First-principles data

isolated slab with 6 metal-atom layers built from bulk ferroelectric Pca21 Hf0.5Zr0.5O2 in the (100) orientation, polar axis c, Hf and Zr in alternate planes, with 2 HCl taken up on each face per 26 Å² cell / HSE06 on r2SCAN+rVV10 geometries (remark: not checked against measurements) / surface energy (mean of both faces, relative to the crystal and free HCl at 0 K) 0.03 J/m2 / energy relative to the bulk monoclinic (P21/c) phase and free HCl at 0 K 75.3 meV per cation / energy of the crystal that it was cut from relative to the bulk monoclinic (P21/c) phase 66.5 meV per cation / energy change from the bare film (per HCl taken up, negative if favorable) -1.126 eV
a-In–Ga–Zn–O with cation ratio In:Ga:Zn = 3:2:1, Zn atom (bonded to 4 O; 3.79 Å from the defect) at an O vacancy (charge +2; the missing O was bonded to 2 In and 1 Ga; nearest metals In at 2.2 Å, Ga at 2.3 Å, In at 2.6 Å, In at 3.0 Å and Ga at 3.4 Å) / HSE06 on r2SCAN geometries (remark: such values missed their lab check; a learned potential made the glass) / quadrupole coupling C_Q of ⁶⁷Zn 21.4 MHz
perovskite modification of LaAlO3, (111) film at 0% biaxial strain, space group Imma, pseudocubic axes a ≤ b ≤ c, single domain at 0 K and fixed strain / DFT (LDA) (remark: not checked against measurements) / permittivity between fields of ±1 MV/cm (normal to the film) 24.4 / polarization induced by 1 MV/cm (normal to the film) 2.07 μC/cm² / energy density stored at 1 MV/cm (normal to the film) 1.04 J/cm³
interstitial Cs in a-SiCN:H with 39 at.% H, Fermi level at mid-gap / DFT (r2SCAN) (remark: not checked against measurements; the glass is a bond-switching model) / most stable charge state 1 e